First-principles data

Task: estimate the HSE06 result for a Ga vacancy (VGa) in wurtzite GaN (net spin 2 μB at charge -1 and 1 μB at charge -2).
Answer: ΔQ (-1/-2) 1.67 amu^½ Å and maximum ionic displacement between the -1 and -2 charge states 0.10 angstrom

Task: estimate the DD-r2SCAN result for P on O's site in monoclinic HfO2 (P21/c) (on the O site with 4 Hf neighbours at a mean 2.20 Å, net spin 0 μB at charge +5 and 1 μB at charge +4, in a metastable form at charge +5) (remark: it has rearranged away from the named sites; one charge is never the lowest (negative U); an unsure charge correction).
Answer: ΔQ (+5/+4) 6.83 amu^½ Å and maximum ionic displacement between the +5 and +4 charge states 0.87 angstrom

Task: estimate the HISS result for interstitial W in 4H-SiC (P63mc) (net spin 0 μB at charge +2 and 1 μB at charge +1).
Answer: ΔQ (+2/+1) 2.29 amu^½ Å and maximum ionic displacement between the +2 and +1 charge states 0.25 angstrom

Task: estimate the HSE06 result for Sb on Al's site in α-Al2O3 (R-3c) (net spin 0 μB at charge 0 and 1 μB at charge -1).
Answer: ΔQ (0/-1) 4.08 amu^½ Å and maximum ionic displacement between the 0 and -1 charge states 0.34 angstrom

Q: What does HSE06 give for Pb replacing Si (PbSi) in quartz (SiO2) (P3221, No. 154) (net spin 1 μB at charge -1 and 0 μB at charge -2)?
A: The ΔQ (-1/-2) is 10.99 amu^½ Å and the maximum ionic displacement between the -1 and -2 charge states is 1.10 angstrom.

Q: What does DD-r2SCAN give for Sb replacing N (SbN) in beta-Si3N4 (P63/m, No. 176) (on the N site with 3 Si neighbours at a mean 1.74 Å, net spin 1 μB at charge +1 and 0 μB at charge 0) (remark: it has rearranged away from the named sites; one charge is never the lowest (negative U))?
A: The ΔQ (+1/0) is 2.50 amu^½ Å and the maximum ionic displacement between the +1 and 0 charge states is 0.36 angstrom.

Q: What does DD-r2SCAN give for substitutional Mn (MnSi) in c-Si (net spin 2 μB at charge +1 and 3 μB at charge 0) (remark: may be a broken-symmetry spin state)?
A: The ΔQ (+1/0) is 1.53 amu^½ Å and the maximum ionic displacement between the +1 and 0 charge states is 0.09 angstrom.

Task: estimate the HSE06 result for the Li-vacancy pair (LiZn–VO) in monoclinic InGaZnO4 (P2/m, No. 10) (with its cations ordered, on the O site with 3 In + 1 Zn neighbours at a mean 2.12 Å, net spin 0 μB at charge +1 and 1 μB at charge 0, in a metastable form at charge +1) (remark: one charge is never the lowest (negative U)).
Answer: ΔQ (+1/0) 3.84 amu^½ Å and maximum ionic displacement between the +1 and 0 charge states 0.17 angstrom